Simulation summary

orthorhombic PbYAgS2Se (space group Cmcm, #63), on the lattice of BaYAgS2Se by LMBJ → calculated E_g^dir 2.070 eV